DFT results

When rhombohedral Ga₃N₄Y [R3m] is calculated with r2SCAN, the formation energy is -0.75 eV/atom.
We ran r2SCAN on orthorhombic CdMg₃S₃Se [Pmm2] and found that its static dielectric constant is 7.0.
When monoclinic Al₂As₄In₄NSb [Pm] (+0.5% strain applied along the [100] axis) is calculated with r2SCAN, the energy relative to the unstrained cell is 0.161 meV/atom and the uniaxial stress, positive in tension is 0.434 GPa.
When tetragonal CoFeSi₂Sr [I4̄m2] (+2.25% isotropic strain within the (001) plane) is calculated with WC, the density of states within about 0.2 eV of the Fermi level is 0.576 states/eV per atom.
When tetragonal AsLa₂O₂SbZn₂ [P4mm] is calculated with MACE-MPA-0 (machine-learned potential), the formation energy is -1.88 eV/atom.
When β-hafnium molybdate [C2/c] (-2% isotropic strain within the (001) plane) is calculated with DD-r²SCANH+SOC, the computed band gap is 5.32 eV.
When rhombohedral Al₂In₃P₂Sb₃ [R3m] (-1.5% isotropic strain within the (0001) plane) is calculated with GAM, the lowest optical phonon at the zone centre (negative if imaginary) is 32.58 cm⁻¹.
When tetragonal Mg₃SnTe₄ [P4/mmm] is calculated with TASK, the computed band gap is 0.54 eV.
We ran LDA on hexagonal RbS₂Y [P6₃/mmc] (+2.25% isotropic strain within the (101̄0) plane) and found that its energy relative to the unstrained cell is 7.466 meV/atom and its mean in-plane stress, positive in tension is 2.127 GPa.
When tetragonal HfIn₆Sc₄Ti [I4/mmm] is calculated with LDA, the density of states within about 0.4 eV of the Fermi level is 0.925 states/eV per atom, the spin polarisation near the Fermi level is 0.46 % and the largest spin moment on one atom is 0.020 μB.
We ran HISS on tetragonal AlMnV [I4mm] and found that its elastic Debye temperature is 692.9 K.
When hexagonal Ni₃W [P6₃/mmc] is calculated with optB88-vdW, the density of states within about 0.2 eV of the Fermi level is 1.001 states/eV per atom.